DFT results

| compound | space group | case | theory | remark | defect formation energy [eV] |
|---|---|---|---|---|---|
| NbSe2ICl | P-1 | point defect I_Cl^0, 30-atom cell, from the pure elements | r²SCAN+D3(BJ) | - | 1.05 |
| Ti5TaIr2 | P-4m2 | neutral Ti-on-Ta antisite, 32-atom cell, from the pure elements | r²SCAN+rVV10 | doubtful: it includes the strain energy of another functional's geometry | -0.06 |
| Ca2Pd4AlGe3 | P-4m2 | point defect V_Pd^0 (site 3 of 3), 30-atom cell, from the pure elements | PET-OMat-S (machine-learned potential) | - | 1.73 |
| Y4AuAg3 | P4/mmm | point defect Y_Au^0, 32-atom cell, from the pure elements | PET-MAD-S 1.6 (machine-learned potential) | - | 2.97 |
| Ca3Bi2Sb | P-31m | point defect Ca_Sb^0, 36-atom cell, from the pure elements | r²SCAN+D3(BJ)-ATM | doubtful | 0.70 |
| YSc2AlN4 | C2/m | point defect V_Sc^0, 32-atom cell, from the pure elements | DFT (r2SCAN) | - | 9.16 |
| RhCu | I41/amd | point defect Cu_Rh^0, 32-atom cell, Cu-rich | rVV10 | doubtful: it includes the strain energy of another functional's geometry | 0.01 |
| TaW2MoS8 | P1 | point defect S_W^0 (site 1 of 2), 24-atom cell, from the pure elements | rVV10 | - | 4.30 |
| ordered InP0.875As0.125 | Pmmm | point defect Li_i^0, 32-atom cell, from the pure elements | DFT (PBEsol) | - | -0.63 |
| SnGe13 | P1 | point defect Ge_i^0, 28-atom cell, Sn-rich | DFT (r2SCAN) | - | 3.96 |
| NbMoS2Se2 | Pm | point defect V_S^0 (site 3 of 4), 24-atom cell, from the pure elements | hybrid DFT (HSE06) | doubtful: it includes the strain energy of another functional's geometry | 3.55 |
| VCo2Pt | P4/mmm | point defect Vac_Co^0, 32-atom cell, from the pure elements | r²SCAN+rVV10 | doubtful | 1.88 |
| SrPb2SnTe4 | P4/mmm | point defect Sn_Te^0 (next to 2 Pb and 4 Sn), 32-atom cell, from the pure elements | DFT (LDA) | doubtful: it includes the strain energy of another functional's geometry | 1.83 |
| Mo4SSe3Te4 | P1 | point defect Se_Te^0 (site 1 of 4), 24-atom cell, from the pure elements | r²SCAN+rVV10 | - | -0.66 |
| Sn2Ge6Se7Te | Pm | point defect V_Ge^0 (site 6 of 6), 32-atom cell, from the pure elements | hybrid DFT (HSE06) | doubtful: it includes the strain energy of another functional's geometry | 1.53 |
| ordered Ga0.25Al0.75As | R3m | point defect Ga_Al^0 (site 1 of 3), under -2% of biaxial strain in the (0001) plane ({111} on the underlying cubic axes), 32-atom cell, from the pure elements | DFT (PBEsol) | - | 0.25 |